compound  case  method  q$_{Bader}$(K) [e]  atomic moment of potassium by Hirshfeld analysis [μB]  net spin moment [μB]  r$_{min}$(K–S) [Å]  r$_{min}$(K–Ga) [Å]
one K atom on a free-standing GaS monolayer missing one S atom from its upper face  at the site where it settles coming from above  r2SCAN+rVV10  0.89  0.01  1  3.21  3.53